Simulation summary

Within PBEsol, the (001) surface of Pd2Ga (Pnma) (15.6 Å film) is found to have an avg. NN distance rNN of 2.527 Å, a height difference between the highest and lowest nuclei in the film of 14.27 Å and a min. internuclear distance of 2.437 Å.
Within RPBE, PtVSi (F4̄3m) is found to have an electronic density of states near the Fermi level (within about 0.2 eV) of 0.799 states/eV per atom, a mean magnitude of the group velocity on the Fermi surface of 1.610 10⁵ m/s, a spin polarization ratio near the Fermi energy of 99.90 % and a maximum local spin moment of 1.135 μ_B.